Compound, Space group, Case, Theory, Remark, Result
GaAlN2, P3m1, (10-10) face, band alignment in G0W0 (on r2SCAN's bands), -, G0W0 ionization potential of the most stable surface 7.19 eV; electron affinity from one-shot GW 2.45 eV
Tb(SeO3)Cl, Pnma, (010) surface, band alignment in G0W0 (on r2SCAN's bands), 4f levels left out, G0W0 ionization potential of the most stable surface 9.22 eV; electron affinity χ of the lowest-energy surface from G_0W_0 1.90 eV